We ran DD-PBE0 on HSE06 geometries on a defect pair of sulfur substituting for nitrogen and silicon substituting for aluminum in wurtzite AlN (charge +1, spin 1/2, about Cs symmetry, nucleus: Al with 4 N at 1.89 to 1.93 Å, 3.28 Å from the atom with the most spin) (remark: the sign means little, as η is near 1) and found that its aluminum-27 nuclear quadrupole coupling eQV_zz/h is -1.92 MHz.